Computed values

formula  symmetry  theory  result
Cu2NiCa2  Immm  r²SCAN  Ca 3d contribution to N(EF) in states per eV per Ca atom 0.36; Ni 3d contribution to N(EF) in states per eV per Ni atom 0.58; Cu 3d contribution to N(EF) in states per eV per Cu atom 0.089
Ca2Pd4SbAs3  P-4m2  r²SCAN  Ca 3d contribution to N(EF) in states per eV per Ca atom 0.24; Pd 4d contribution to N(EF) in states per eV per Pd atom 0.33; Sb 5s contribution to N(EF) in states per eV per Sb atom 0.054; Sb 5p contribution to N(EF) in states per eV per Sb atom 0.30; As 4s contribution to N(EF) in states per eV per As atom 0.045; As 4p contribution to N(EF) in states per eV per As atom 0.49
In4AuS3  Pmmn  r2SCAN+rVV10  Au 5d contribution to N(EF) in states per eV per Au atom 0.057; In 5s contribution to N(EF) in states per eV per In atom 0.11; In 5p contribution to N(EF) in states per eV per In atom 0.19; S 3p contribution to N(EF) in states per eV per S atom 0.11
CuLaSi2  Cmcm  r²SCAN  La 5d contribution to N(EF) in states per eV per La atom 0.31; La 4f contribution to N(EF) in states per eV per La atom 0.081; Cu 3d contribution to N(EF) in states per eV per Cu atom 0.089; Si 3p contribution to N(EF) in states per eV per Si atom 0.19